First-principles data

| formula | symmetry | system | functional | remark | result |
|---|---|---|---|---|---|
| elemental silicon | - | O at an interstitial site next to a Si vacancy (O$_{i}$–V$_{Si}$), charge -1, spin 1/2, about C2v symmetry, nucleus: Si with 4 Si at 2.36 to 2.37 Å, 6.08 Å from the atom with the most spin, mean of 2 alike | PBEsol on HSE06 geometries | - | site spin magnetisation (Voronoi-cell integration) 0.012 electrons |
| α-quartz silicon(IV) oxide | - | Ge dopant on a Si site next to a F dopant on an O site (Ge$_{Si}$–F$_{O}$), charge 0, spin 1/2, about C1 symmetry, nucleus: Si with 4 O at 1.60 to 1.61 Å, 3.17 Å from the atom with the most spin | HSE | - | site spin magnetisation (Voronoi-cell integration) 0.005 electrons; N$_s$↑ − N$_s$↓ in the atom's PAW sphere 0.001 electrons; local p-channel spin population (PAW-sphere projection) 0.002 electrons; integrated d spin density inside the atomic PAW sphere 0.002 electrons |
| β-trisilicon tetranitride | - | C dopant on a N site next to a B dopant on a Si site (C$_{N}$–B$_{Si}$), charge +1, spin 1/2, on the N site with 3 Si at a mean 1.73 Å, about C1 symmetry, nucleus: Si with 3 N at 1.72 to 1.73 Å and 1 C at 1.88 Å, 1.88 Å from the atom with the most spin | PBEsol on HSE06 geometries | - | site spin magnetisation (Voronoi-cell integration) 0.010 electrons |
| zinc-blende GaP | F-43m | vacancy of P, charge 0, spin 1/2, about Cs symmetry, nucleus: Ga with 3 P at 2.35 to 2.41 Å, with the most spin, mean of 2 alike | r2SCAN on HSE06 geometries | this charge is never the stable one | site spin magnetisation (Voronoi-cell integration) 0.165 electrons |
| gallium monoarsenide | - | Ga monovacancy (V$_{Ga}$), charge -2, spin 1/2, about C3v symmetry, nucleus: Ga with 4 As at 2.43 to 2.48 Å, 4.61 Å from the atom with the most spin, mean of 6 alike | PBEsol on HSE06 geometries | sensitive to the k-mesh | site spin magnetisation (Voronoi-cell integration) 0.001 electrons |
| HfO2 | Pca21 | N on O's site, charge +2, spin 1/2, on the O site with 3 Hf at a mean 2.10 Å, about C1 symmetry, nucleus: Hf with 7 O at 2.03 to 2.42 Å, 3.22 Å from the atom with the most spin | DD-PBE0 on HSE06 geometries | the electron may be partly the host's own | site spin magnetisation (Voronoi-cell integration) 0.008 electrons |
| 4H-SiC | P63mc | Cu on Si's site, 4H polytype, charge +1, spin 1, on the hexagonal site of Si, about C1 symmetry, nucleus: Si with 4 C at 1.86 to 1.89 Å, 1.86 Å from the atom with the most spin | DD-PBE0 on HSE06 geometries | - | site spin magnetisation (Voronoi-cell integration) 0.012 electrons |
| germanium | - | N on a lattice site (N$_{Ge}$), at the measured lattice, charge 0, spin 1/2, about C3v symmetry, nucleus: Ge with 1 N at 2.10 Å and 3 Ge at 2.50 Å, 3.44 Å from the atom with the most spin | DD-PBE0 on HSE06 geometries | probably depends on the cell's size; sensitive to the k-mesh | site spin magnetisation (Voronoi-cell integration) 0.046 electrons |
| sinoite (disilicon dinitride oxide) | - | P dopant on a Si site (P$_{Si}$), charge 0, spin 1/2, about C1 symmetry, nucleus: Si with 1 O at 1.62 Å and 3 N at 1.71 to 1.73 Å, 3.02 Å from the atom with the most spin | HSE | this charge is never the stable one | site spin magnetisation (Voronoi-cell integration) 0.012 electrons; N$_s$↑ − N$_s$↓ in the atom's PAW sphere 0.003 electrons; local p-channel spin population (PAW-sphere projection) 0.005 electrons; integrated d spin density inside the atomic PAW sphere 0.002 electrons |
| indium gallium zinc oxide | P2/m | Fe dopant on a Ga site (Fe$_{Ga}$), Ga and Zn ordered in rows, charge 0, spin 5/2, about Cs symmetry, nucleus: O with 1 Ga at 1.87 Å, 2 Zn at 1.98 Å and 1 Fe at 2.17 Å, 2.17 Å from the atom with the most spin | r2SCAN on HSE06 geometries | - | site spin magnetisation (Voronoi-cell integration) 0.072 electrons |
| hexagonal lanthanum sesquioxide | P$\bar{3}$m1 | La monovacancy (V$_{La}$), charge -2, spin 1/2, about Cs symmetry, nucleus: La with 7 O at 2.31 to 2.79 Å, 2.73 Å from the atom with the most spin, mean of 2 alike | DD-PBE0 on HSE06 geometries | this charge is never the stable one; the state is in doubt | site spin magnetisation (Voronoi-cell integration) 0.000 electrons |
| zinc-blende GeSi | - | Si monovacancy next to a C dopant on a Si site (V$_{Si}$–C$_{Si}$), an ordered alloy, charge +1, spin 1/2, about Cs symmetry, nucleus: Ge with 1 C at 2.07 Å and 2 Si at 2.47 Å, with the most spin | HSE | sensitive to the k-mesh | site spin magnetisation (Voronoi-cell integration) 0.403 electrons; N$_s$↑ − N$_s$↓ in the atom's PAW sphere 0.043 electrons; local p-channel spin population (PAW-sphere projection) 0.176 electrons; integrated d spin density inside the atomic PAW sphere 0.001 electrons |
| alpha-Al2O3 | R-3c | interstitial Cu, charge 0, spin 1/2, about C1 symmetry, nucleus: Cu with 6 O at 2.01 to 2.35 Å and 2 Al at 2.12 to 2.28 Å, part of the defect, 2.12 Å from the atom with the most spin | r2SCAN on HSE06 geometries | this charge is never the stable one | site spin magnetisation (Voronoi-cell integration) 0.229 electrons |